First-principles data

- In₄KS₅Cl [P2₁/m]: r2SCAN meta-GGA occupied S 3p band center relative to the valence band maximum -2.19 eV, per-atom electron population of the occupied Cl(3p) states 5.6, occupied Cl 3p band center relative to the valence band maximum -2.83 eV
- SnCs₃Ge₂Cl₉ [P3̄m1]: r2SCAN+rVV10 occupied Ge 4s band center relative to the valence band maximum -7.40 eV, per-atom electron population of the occupied Ge(4p) states 1.6, per-atom electron population of the occupied Cl(3p) states 5.5, occupied Cl 3p band center relative to the valence band maximum -4.27 eV